Formula & Symmetry & Case & Theory & Result \\
\hline
Ba₂LiAuIn₄ & No. 38 & - & PET-OMat-S (machine-learned potential) & formation energy from the elements -0.46 eV atom⁻¹ \\
V₂W₂Mo₃ & No. 12 & -1.5% (001) biaxial strain & r2SCAN & volume per atom 14.8 Å3/atom \\